Computed values

PET-OMat-S (machine-learned potential) predicts that ThC12 (space group Fm-3m) (remark: without LO-TO splitting) has a top zone-centre optical mode of 977 cm^-1. PET-OMat-S (machine-learned potential) predicts that tetragonal ordered Hf0.5Zr0.25Ti0.25O2 (space group P-42m) (+1.5% biaxial strain in the (001) plane) (remark: without LO-TO splitting) has a top zone-centre optical mode of 714 cm^-1.